Calculated properties

Crystal, Symmetry, measured, Method, Bulk modulus [GPa]
ordered CdAs0.5P0.5, "P21/c, No. 14", -, r2SCAN+rVV10, 66
Cu2Se, "P21/c, No. 14", -, r2SCAN+rVV10, 49
rhombohedral NaNbO3, "R3c, No. 161", NaNbO3 (Pbcm): bulk modulus = 157.5 GPa (298 K), r²SCAN, 119
TiAuAl, "F-43m, No. 216", -, r²SCAN, 131
Sb4As2Te3, "P-3m1, No. 164", -, r2SCAN+D4, 39
Zn2GaAsS2, "Cmc21, No. 36", -, r²SCAN, 73
GaGe2SbTe6, "P1, No. 1", -, r2SCAN+rVV10, 25
β-MgMoO4, "C2/m, No. 12", -, r2SCAN+U, 94